Crystal & Symmetry & Functional & Incompressibility [GPa] \\
\hline
Cd$_{4}$RbP$_{2}$As & P4/mmm, #123 & PBEsol & 31 \\
HgZn2Se3 & Cc & PET-OMat-S (machine-learned potential) & 50 \\
NiTaSi & F$\bar{4}$3m, #216 & PBEsol & 203 \\
GePtS$_{3}$Se & C2/m, #12 & PBEsol & 54 \\
Sr$_{3}$BaTe$_{2}$Br$_{4}$ & Pm, #6 & rVV10 & 20 \\
Mg$_{5}$S$_{4}$Se & I4/mmm, #139 & PET-OMAD-S (machine-learned potential) & 71 \\
In$_{2}$Sc$_{2}$O & R$\bar{3}$m, #166 & MACE-MPA-0 (machine-learned potential) & 75 \\
AlCoIrTi & F$\bar{4}$3m, #216 & PBEsol & 219 \\
NaBTiO$_{4}$ & I$\bar{4}$, #82 & PET-OMat-S (machine-learned potential) & 61 \\
Zr$_{2}$S$_{3}$Te & P3m1, #156 & LDA & 38 \\
GaSbTe$_{3}$ & P2$_{1}$/m, #11 & MACE-MPA-0 (machine-learned potential) & 22 \\
Ag$_{2}$Cu$_{2}$Ni & Cm, #8 & PBEsol & 154 \\
Na$_{2}$CsSb & R3m, #160 & PBEsol & 12 \\
Mo$_{3}$TaTi$_{2}$ & Cmmm, #65 & PBEsol & 203 \\
Cr$_{3}$Ta$_{4}$ & I4/mmm, #139 & MACE-MPA-0 (machine-learned potential) & 241 \\
Hg$_{3}$PbTe$_{4}$ & P$\bar{4}$3m, #215 & WC & 37 \\
ZnCdO$_{2}$ & P$\bar{4}$m2, #115 & PET-OMAD-S (machine-learned potential) & 122 \\
Al$_{2}$Ga$_{4}$PSb$_{5}$ & P3m1, #156 & PET-OMat-S (machine-learned potential) & 49 \\
Al$_{2}$CuRu & Fm$\bar{3}$m, #225 & LDA & 186 \\
Al$_{3}$CuLu$_{2}$ & P3m1, #156 & PBEsol & 81 \\
Cu$_{2}$SiS$_{2}$Se & Imm2, #44 & PBEsol & 87 \\
Al$_{2}$GaMgSr & Imm2, #44 & SevenNet-l3i5 (machine-learned potential) & 46 \\
MoV & Pm$\bar{3}$m, #221 & PBEsol & 244 \\
Sc$_{3}$MgC & Pm$\bar{3}$m, #221 & PET-OMAD-S (machine-learned potential) & 85 \\
Au$_{3}$Ca$_{2}$Si & R$\bar{3}$m, #166 & PBEsol & 94 \\
Al$_{6}$P$_{5}$As & P3m1, #156 & GFN1-xTB (tight binding) & 69 \\
AlGa$_{2}$P$_{2}$As & Imm2, #44 & PBEsol & 80 \\
AlZn$_{2}$Y & R$\bar{3}$m, #166 & PET-MAD-S 1.6 (machine-learned potential) & 76 \\
Al$_{2}$CaSe$_{4}$ & I422, #97 & PBEsol & 38 \\
Y2ZnAl6 & C2/m & PET-MAD-S 1.6 (machine-learned potential) & 74 \\
ScNbB2 & Amm2 & SevenNet-l3i5 (machine-learned potential) & 174 \\
Sc$_{3}$SeS$_{2}$ & Cmcm, #63 & PBEsol & 102 \\